First-principles data

| formula | space group | system | method | result |
|---|---|---|---|---|
| orthorhombic ordered CaSn2Se2.5S0.5 | #65 | - | PBEsol | ρ 5.277 g/cm³; average distance from each atom to its closest neighbor 2.911 Å; lattice parameter a 5.898 Å; unit cell dimension b 17.77 Å; c-axis length 5.897 Å; mean separation ⟨d⟩ between sulfur and its 6 closest neighbors 2.916 Å |
| tetragonal TaNi6Cd | #123 | - | r²SCAN | N(E) within ~0.2 eV of E_F 0.844 states/eV per atom |
| rhombohedral MgLaLuSiO6 | #146 | - | PBEsol | static k value 20.0 |
| rhombohedral Mg2LuNbO6 | #146 | - | r²SCAN | softest optical mode frequency at q = 0 (negative if unstable) 155.7 cm-1; direction-averaged optical dielectric constant 4.095; isotropically averaged refractive index n(λ → ∞) 2.024; extraordinary minus ordinary refractive index -0.037 |
| GaS | P63/mmc | - | PBEsol+D3(BJ) | N(E) within ~0.2 eV of E_F 0.268 states/eV per atom; mean carrier speed at the Fermi energy 8.717 10⁵ m/s; ΔE relative to R3m 205.0 meV per atom |
| Yb6LuScO2 | Fm-3m | - | rev-vdW-DF2 | N(E) within ~0.2 eV of E_F 0.788 states/eV per atom |
| tetragonal YSc2InN | #123 | - | PET-OMAD-S (machine-learned potential) | formation energy from the elements -1.18 eV atom⁻¹ |
| orthorhombic WPt2 | #71 | under 8 GPa | HSE06 | N(E) within ~0.2 eV of E_F 0.424 states/eV per atom; mean carrier speed at the Fermi energy 6.970 10⁵ m/s |